Computed values

monoclinic Br₄Cl₂InRbSn (C2, no. 5); PET-MAD-S 1.6 (machine-learned potential); E_f -1.37 eV atom⁻¹
tetragonal MoRh (P4/mmm, no. 123); PET-OMat-S (machine-learned potential); E_f -0.18 eV atom⁻¹
L12 HfPt₃; BEEF-vdW; DOS near EF (about ±0.2 eV) 0.076 states/eV per atom
Ti2MoAlN2 (Imm2); DFT (r2SCAN); a-axis lattice constant 4.097 Å; cell parameter along the b axis 4.211 Å; lattice constant c 8.354 Å; ρ 5.684 g cm⁻³; average nearest-neighbor distance 2.009 Å; minimum first-shell distance around Ti 2.041 Å
orthorhombic Ni₄PbSc (Cmmm, no. 65), at the lattice parameters of ScNi₄Ga; HSE03 (remark: without LO-TO splitting); maximum zone-center phonon frequency (no LO-TO splitting) 425 1/cm
BaSrRh2Co2As4 (C222); DFT (r2SCAN); mean separation ⟨d⟩ between barium and its 8 closest neighbors 3.337 Å
Hf2TiN2 (R-3m), on the lattice of Hf2ZrN2; r2SCAN+rVV10; DOS near EF (about ±0.2 eV) 0.437 states/eV per atom
tetragonal C₃Nb₂V (P4/mmm, no. 123); DFT (LDA); computed Eg 0.00 eV
trigonal BeCd₂S₂Te (P3m1, no. 156); r2SCAN+D3(BJ); E_f -0.58 eV atom⁻¹
rhombohedral Ag₃Ni₂ (R3̄m, no. 166); DFT (PBEsol); average volume per atom 14.2 Å3/atom
tetragonal GeNiZr₄ (I422, no. 97); DFT (r2SCAN); bulk resistivity at room temperature 99.5 uOhm cm
Rb2Ag2SeTe (P-6m2); DFT (LDA); average volume per atom 29.5 Å3/atom